Calculated properties

CCSD(T)//ωB97X-D3(BJ) run on reaction BFCl2(g) + e⁻ → BFCl⁺(g) + Cl(g) + 2e⁻ (remark: not checked against measurements) finished: thermodynamic threshold energy at 0 K = 12.99 eV